Q: What does MACE-MPA-0 (machine-learned potential) give for Mn6AlGa2Si3 in Immm?
A: The K0 is 127 GPa.

Q: What does PET-OMAD-S (machine-learned potential) give for rock-salt SnP?
A: The K0 is 78 GPa.

Q: What does PBEsol give for InGa₂B₂P₅ in Cm, monoclinic?
A: The K0 is 98 GPa.

Q: What does HSE06 give for Ga₃AlCr in R-3m, rhombohedral?
A: The K0 is 102 GPa.

Q: What does MACE-MPA-0+D3(BJ) (machine-learned potential) give for ordered CaC₂N₂Se₁.₅S₀.₅ in P1, triclinic?
A: The K0 is 29 GPa.

Task: estimate the SevenNet-0 (machine-learned potential) result for ScRhIr2 in P4/mmm.
Answer: K0 198 GPa

Task: estimate the PET-MAD-S 1.6 (machine-learned potential) result for LuRbTe₂ in P6₃/mmc, hexagonal.
Answer: K0 31 GPa

Task: estimate the PBEsol result for Au₂Cu₂Mo in P-3m1, trigonal.
Answer: K0 182 GPa

Q: What does PBEsol give for SnZn₂Ti₃ in P4/mmm, tetragonal?
A: The K0 is 118 GPa.

Task: estimate the PBEsol result for AlSc₂F₉ in P-3m1, trigonal.
Answer: K0 105 GPa

Task: estimate the PET-OMat-S (machine-learned potential) result for AlNaI₄ in I-4, tetragonal.
Answer: K0 3 GPa

Q: What does PBEsol give for Cd₃LiRbO₄ in Cm, monoclinic?
A: The K0 is 74 GPa.

Q: What does PET-MAD-S 1.6 (machine-learned potential) give for CGeSi₃ in R3m, rhombohedral?
A: The K0 is 109 GPa.

Q: What does PET-OMat-S (machine-learned potential) give for AlGaCaS₄ in Cmcm, orthorhombic?
A: The K0 is 54 GPa.

Q: What does PET-OMAD-S (machine-learned potential) give for CdBeSe₂ in Pmc2₁, orthorhombic?
A: The K0 is 61 GPa.

Q: What does PBEsol give for NaBa₂O₃ in Immm, orthorhombic?
A: The K0 is 63 GPa.

Q: What does LDA give for Cs2K2ZnBi2 in R-3m?
A: The K0 is 15 GPa.

Task: estimate the HISS result for HfCdN₂ in P3m1, trigonal.
Answer: K0 194 GPa

Task: estimate the PBEsol result for ordered WNbSi₃.₅Ge₀.₅ in I4mm, tetragonal.
Answer: K0 203 GPa

Q: What does PBEsol give for V₂CuAgO₄ in P-6m2, hexagonal?
A: The K0 is 80 GPa.

Task: estimate the PBEsol result for GaIn₂AgF₆ in P-3m1, trigonal.
Answer: K0 7 GPa

Q: What does SevenNet-0 (machine-learned potential) give for ZrCuAl in P-6m2 (remark: doubtful)?
A: The K0 is 115 GPa.

Q: What does MACE-MPA-0 (machine-learned potential) give for InZrLu₂O in P4/mmm, tetragonal?
A: The K0 is 96 GPa.

Task: estimate the PBEsol result for InCu₆Mg in P-6m2, hexagonal.
Answer: K0 122 GPa